First-principles data

## MgZn₂S₃ (magnesium zinc sulfide) [#119], (100) surface plane, film 7.7 angstroms in thickness
PBEsol results
calculated minimum direct band gap: 2.667 eV